Calculated properties

| crystal | system | theory | remark | Ru 3d5/2 binding energy shift relative to the substrate peak [eV] |
|---|---|---|---|---|
| clean RuAl(110) | surface Ru atom (bonded to 6 Al and 4 Ru, and to C of the adsorbate; 0.1 Å above the adsorbate-free surface's top heavy atom; one of 2 alike) beside reacted HfCp(NMe2)3 (split into C11H22HfN3 (on Al and Ru) and H (on Ru)), coverage = 1.00/nm2 | PBEsol ΔSCF on r2SCAN+rVV10 geometries | its lab check passed, but had no case like this; other products may be lower | -0.05 |